Simulation summary

titanium nitride [Fm3̄m], (100) cleavage with Cr replacing Ti atoms at the fracture plane, 1 Cr per 4 primitive 2D cells (2.79 nm⁻²), neutral cell, cleavage plane between layers 2.12 Å apart, both faces expose Ti and N; r2SCAN (remark: not checked against measurements); W_sep(with Cr) − W_sep(pure) per Cr atom for rigid cleavage -0.39 eV; critical cleavage stress σ_c for rigid separation 31.7 GPa; change in peak cohesive stress (σ_max − σ_max,pure)/σ_max,pure -1.0 %